Computed values

At the r2SCAN+rVV10 level, Na4ZnPCl3 (P-3m1) shows an E_f of -1.61 eV per atom. At the r2SCAN+rVV10 level, BaLaCrS4 (I4mm) shows an E_f of -1.97 eV per atom. According to DFT (r2SCAN), Pr2MgCu6 (C2/m) has an E_f of -0.10 eV per atom. According to r2SCAN+rVV10, LiBa2Cd2As3 (P63/mmc) has an E_f of -0.95 eV per atom.